Computed values

PET-OMAD-S (machine-learned potential) predicts that CuPdAu<sub>7</sub> (space group P312, #149) has a formation energy of -0.03 eV per atom.
SG4 predicts that Ti6CuSe2 (space group P-62m) has a formation energy of -0.64 eV per atom.
DFT-r2SCAN gives a neutral Ni-on-Co antisite in NiCo2Te4 (space group I41/amd) (28-atom cell, from the pure elements) a formation energy of -0.23 eV.
rVV10 gives a sheet of La2SeSTe4 (space group Amm2) (1 layer) (remark: doubtful) a cleavage energy of 0.48 J/m².
DFT-HSE06 gives a (010) slab of Ag<sub>2</sub>HgSiSe<sub>3</sub>Te (space group Cm, #8) (16.7 Å film) an electron affinity of 4.63 eV.
rVV10 predicts that V<sub>2</sub>MoTe<sub>6</sub> (space group C2/m, #12) has a density of states within about 0.2 eV of the Fermi level of 0.447 states/eV per atom.
DFT-PBEsol gives the Ni<sub>Co</sub> defect in MoCoSi (space group F-43m, #216) (1 in 8) (remark: doubtful) a net spin moment of the cell of 0.000 μB.
mBEEF gives the neutral V<sub>La</sub> defect (14-fold site) in La<sub>3</sub>Rh<sub>2</sub>In<sub>3</sub> (space group P-1, #2) (32-atom cell) a density of states within about 0.4 eV of the Fermi level of 0.560 states/eV per atom.
r2SCAN+SOC gives a (010) slab of ordered Sc<sub>0.6</sub>Ga<sub>0.4</sub>N (space group Immm, #71) (8.9 Å film) (remark: doubtful: it includes the strain energy of another functional's geometry) a surface energy of 1.08 J/m².
DFT-PBEsol gives a (110) slab of MgCoAs (space group Pnma, #62) (10.1 Å film) a surface energy of 1.51 J/m².
DFT (LDA) predicts that a free-standing 2D crystal of MnPtSe<sub>4</sub> (space group C2/m, #12) (2 layers) (remark: not the ground state) has a magnetic moment of 0.48 μB per atom.
DFT-PBEsol gives the Lu<sub>Cd</sub> defect in wurtzite CdSe (space group P6<sub>3</sub>mc, #186) (1 in 18) a substitution energy of -1.40 eV.